First-principles data

α-cristobalite SiO<sub>2</sub>(101) slab bearing 4.9 single silanols (≡Si-OH) per square nanometer of surface, band of the Hf-O stretch of OH bonded to Hf (mixed with the bend of OH bonded to Hf; the 2nd highest in wavenumber of 3 such; one mode per cell) at the reacting site before the step Hf-O-H* + ZnEt2 → Hf-O-ZnEt* + C2H6 (earlier: HfCl4 binds at O-H and loses Cl as HCl, then H2O replaces the grafted group's Cl with OH, releasing HCl (three times)), 1.6 nm² cell
functional: r2SCAN+rVV10
remark: less sure, as it couples to atoms that were held
share of the named motion in the band: 52 %

H/Ge(100)-(2×1) at 1 ML coverage (one H on each dimerized Ge), band of the rock of CH3 bonded to C (mixed with the rock of CH3 bonded to N; C-C stretch of CH3 bonded to C; the highest in wavenumber of 3 such; 2 modes per cell) at the reacting site after the step Ge-H* + Hf(NEtMe)4 → Ge-Hf(NEtMe)3* + HNEtMe, 1.3 nm² cell
functional: r2SCAN+rVV10
remark: the product may have lower forms
share of the named motion in the band: 43 %